First-principles data

Compound & Space group & System & Theory & Result & experimental value \\
\hline
Zr4MoGe3 & I4/mcm & - & DFT-LDA & theoretical density 8.01 g/cm^3; E_hull (compound itself excluded from the hull) 40 meV/atom; density of states at the Fermi energy 0.45 per eV per atom & - \\
Mg32Hf4BiN3 & P-3m1 & - & r2SCAN meta-GGA & theoretical density 3.42 g/cm^3; E_hull (compound itself excluded from the hull) 41 meV/atom; energy of cohesion 2.70 eV atom⁻¹; density of states at the Fermi energy 0.41 per eV per atom & - \\
beta-PbO & Pbcm & - & r2SCAN+rVV10 & theoretical density 9.64 g/cm^3; E_hull (compound itself excluded from the hull) -193 meV/atom; energy of cohesion 4.24 eV atom⁻¹ & density = 9.64 g/cm³ (massicot (orthorhombic)), cohesive energy = 3.4134 eV per atom (yellow, 0 K) \\
Ta4Ni12C & Cmmm & spin-restricted & r2SCAN meta-GGA & theoretical density 11.87 g/cm^3; energy of cohesion 5.84 eV atom⁻¹; density of states at the Fermi energy 0.432 per eV per atom & - \\
NiIr2Sn6 & Immm & - & r2SCAN meta-GGA & theoretical density 10.16 g/cm^3; E_hull (compound itself excluded from the hull) -4 meV/atom; energy of cohesion 4.52 eV atom⁻¹; density of states at the Fermi energy 0.29 per eV per atom & - \\
NaGaTe2 & I4/mcm & - & r2SCAN+rVV10 & theoretical density 5.10 g/cm^3; E_hull (compound itself excluded from the hull) -3 meV/atom; energy of cohesion 3.00 eV atom⁻¹ & - \\
Al2S3 & C2/m & - & r2SCAN meta-GGA & theoretical density 2.65 g/cm^3; energy of cohesion 4.42 eV atom⁻¹ & Al2S3 (P61): cohesive energy = 4.59 eV per atom (heats of formation); Al2S3 (wurtzite, P63mc): density = 2.55 g/cm³ \\
Ta8W4AsS23 & Cm & - & r2SCAN meta-GGA & theoretical density 6.94 g/cm^3; E_hull (compound itself excluded from the hull) 39 meV/atom; energy of cohesion 5.67 eV atom⁻¹; density of states at the Fermi energy 0.29 per eV per atom & - \\